Simulation summary

When an In atom (bonded to 5 O; to 6 O without the defect; 2.19 Å from the defect) at an O vacancy (charge 0; the missing O was bonded to 2 In and 1 Zn; nearest metals Zn at 1.7 Å, In at 1.8 Å, In at 2.2 Å, Zn at 2.7 Å and Zn at 3.1 Å) in InGaZnO₄ (amorphous) is calculated with LAK on r2SCAN geometries (remark: such values missed their lab check, which had only other elements; a learned potential made the glass), the ¹¹⁵In C_Q is -216 MHz.